Computed values

According to RPBE, an ordered alloy with Si on 1 of 8 N sites in AlN (P63mc) (wurtzite structure, neutral Al8N7Si cell of symmetry P3m1, in tension along [0001], other stresses relaxed) (remark: not checked against measurements; earlier instabilities weren't tested) has an ideal strength in tension (first peak of the true stress vs. strain curve) of 21.1 GPa, an ε$_{eng}$ at peak tensile stress of 10 % and an ideal tensile strength change (σ$_{alloy}$ − σ$_{host}$)/σ$_{host}$ of -40.5 %. At the RPBE-D3//r²SCAN+rVV10 level, tBuCOOH adsorbed on β-Si3N4(0001) with 6.0 NH2 and 6.0 NH per nm² (coverage 0.67 per nm², intact) (remark: not checked against measurements) shows an adsorption energy (negative if bound) of -0.83 eV. According to RPBE//rev-vdW-DF2, NiCl$_{2}$* + SiCl$_{3}$* → NiCl* + SiCl$_{4}$* on NiSi(111) (Ni/Si termination) (remark: this method puts whole depositions too far uphill) has a surface reaction energy ΔE, each adsorbate in its own cell of 0.41 eV. At the TASK on r²SCAN geometries level, β-Ga2O3 (C2/m) with Br on 2.78% of the O sites (1.6×10²¹ cm⁻³) (periodic array of neutral dopants, site beside 3 Ga (1 of them tetrahedral), at the undoped r2SCAN lattice, no spin-orbit coupling) (remark: not checked against measurements; forms that distort the whole host were lower) shows a doped-to-undoped band velocity ratio at the Fermi surface, corrected for supercell band folding of 0.99, a spectral weight retained by the unfolded band at E$_{F}$ of 91 %, a bromine admixture in the band at the Fermi energy of 1.4 % and a projected weight of the undoped band on the atom to be replaced, at the Fermi surface of 1.4 %. At the CCSD(T)//ωB97X-D3(BJ) level, the gas-phase dissociative ionization e⁻ + RuF(CO)3 → Ru(CO)3 + F⁺ + 2 e⁻ (remark: not checked against measurements) shows a thermodynamic threshold (T = 0 K) of 21.50 eV. At the DD-r²SCAN level, the Ir$_{\mathrm{Hf}}$ defect in m-hafnia (spin state with total moment 0 μB for defect charge -1 and 1 μB for defect charge -2) (remark: one charge is never the lowest (negative U)) shows a total mass-weighted distortion ΔQ (-1/-2) of 14.83 amu^½ Å and a max. atomic displacement, -1/-2 of 0.99 angstrom. At the PBE0-D3(BJ)/SMD//B3LYP-D4 level, the reaction in which water breaks the Si-F bond of aqueous Si(OH)F$_{2}$-F (associative pathway in pure water, 3 extra explicit H2O) (remark: this method missed its lab check) shows an activation free energy at 25 °C (largest rise from the reactants or any earlier minimum) of 32.2 kJ/mol and a log10 k (Eyring, per bond, k in s⁻¹, 25 °C, pure water) of 7.1. According to r²SCAN+rVV10, the (010) surface of θ (C2/m) Al2O3 (with water at a chemical potential of -1.5 eV from a free molecule's energy at 0 K, lowest termination found) (remark: not checked against measurements) has a surface energy of 2.29 J/m² and a water coverage of 0 H2O per nm². At the r²SCAN with semicore states level, a Zn atom (bonded to 3 O at 1.88 to 1.98 Å) in non-crystalline In–Ga–Zn oxide with [In]:[Ga]:[Zn] = 2:2:1 (quenched structure 3, no defects) (remark: such values missed their lab check; a learned potential made the glass) shows a ⁶⁷Zn quadrupole coupling C_Q (eQV_zz/h) of 49.4 MHz. According to r²SCAN+rVV10, (diisopropylamino)silane adsorbed on a full inhibitor layer of aniline (bound by aniline → C6H6N* + ½ H2; 2.0 per nm²) on bare W(110) (1.48 nm² cell) has a shortest distance from the molecule's Si to the surface's W of 2.49 angstrom, a z(Si, precursor) − z(top heavy atom, undisturbed layer) of -0.5 angstrom and an adsorbate net charge from Bader analysis of -0.85 e. At the ωB97X-D3(BJ) level, gaseous SnMe(OH)3⁻ (doublet, anion of: trihydroxo(methyl)tin) shows a minimum Hirshfeld spin population ρ$_{s}$ of an individual OH ligand of 0.01 and a highest sum of Hirshfeld atomic spin populations over one hydroxo ligand of 0.18. According to LDA on r²SCAN+rVV10 geometries, a free-standing (010) film of 4 cation layers cut from polar orthorhombic (Pca21) Hf0.5Zr0.5O2 (polar axis c, Hf and Zr in alternate planes, bare) (remark: not checked against measurements) has an E$_{surf}$ (mean of both faces) of 2.01 J/m2, an energy above the bulk monoclinic (P21/c) polymorph of 875.0 meV per cation, an E$_{rel}$ of the parent crystal (reference: bulk monoclinic P21/c) of 43.3 meV per cation and a magnitude of the vacuum-level offset between the two faces of 0.00 eV.